Calculated properties

Zn<sub>3</sub>AuMg<sub>4</sub> [R-3m]
functional: r2SCAN
ε′(633 nm): -32
dielectric loss factor ε″ at 633 nm wavelength: 11

Ru<sub>2</sub>ErSi<sub>2</sub> [I4/mmm]
functional: r2SCAN
remark: metallic, and in good metals electrons carry most of the heat
Pugh's ductility index (B/G): 1.94
longitudinal wave velocity: 5.70 km s⁻¹
transverse wave speed c<sub>T</sub>: 3.15 km s⁻¹
mean sound velocity v<sub>m</sub>: 3.51 km s⁻¹
Debye temperature T<sub>D</sub>: 412 K
minimum lattice contribution to the thermal conductivity: 1.0 W/(m·K)

BiAlNi<sub>2</sub>Hf<sub>2</sub> [I-42d]
functional: r2SCAN
absolute value of the nuclear quadrupole coupling constant of nickel: 19.5 MHz
highest Ni NQR frequency: 11.1 MHz
V<sub>zz</sub> at the Al nucleus: -0.51 ×10²¹ V/m²
quadrupole asymmetry parameter for aluminum: 0.00
absolute value of the nuclear quadrupole coupling constant of aluminum: 1.82 MHz
highest Al NQR frequency: 0.546 MHz

GaCrTi<sub>2</sub> [P4/mmm]
functional: r2SCAN
d<sub>NN</sub>(Ti–Cr): 2.62 angstrom
d<sub>NN</sub>(Ti–Ga): 2.74 angstrom